DFT results

wurtzite GaN, manganese replacing gallium complexed with boron replacing gallium (Mn_Ga–B_Ga), charge 0, spin 2, about C1 symmetry, nucleus: Ga with 4 N at 1.92 to 1.95 Å, 3.2 Å from the atom with the most spin by HSE06 hybrid DFT (remark: the isotropic part lacks core polarization) -> gallium-69 contact hyperfine constant 12.2 MHz, b(⁶⁹Ga) (axial hf term, A∥ = a + 2b) 0.90 MHz